ωB97X-D3(BJ) run on gaseous GeBr3⁻, singlet, anion of: tribromogermyl radical finished: center–ligand internuclear distance R(Ge–Br) = 2.444 Å, smallest angle between two Ge–Br bonds at the same Ge atom = 97 degrees, largest Br–Ge–Br bond angle = 98 degrees
ωB97X-D3(BJ) run on gaseous GeBr2I⁺, singlet, cation of: dibromoiodogermyl radical finished: center–ligand internuclear distance R(Ge–Br) = 2.196 Å, Ge–I separation = 2.376 Å, θ(Br–Ge–Br) = 117 degrees, Br–Ge–I angle = 121 degrees